Task: estimate the DFT-PBE result for tetragonal ZrSiSb (P4/nmm, no. 129).
Answer: formation energy -0.60 eV/atom

Q: What does r²SCAN+D4 give for monoclinic N<sub>2</sub>S<sub>3</sub>O<sub>5</sub> (Cm, no. 8)?
A: The formation energy is -0.56 eV/atom.